Computed values

[RPBE] C substituting for Si at the Σ9 (221)[1-10] symmetric tilt grain boundary in fluorite CoSi2, one solute atom per 1.27 nm² (remark: not checked against measurements): segregation energy from a substitutional site in bulk CoSi2 (negative if bound) (most stable site) = -1.10 eV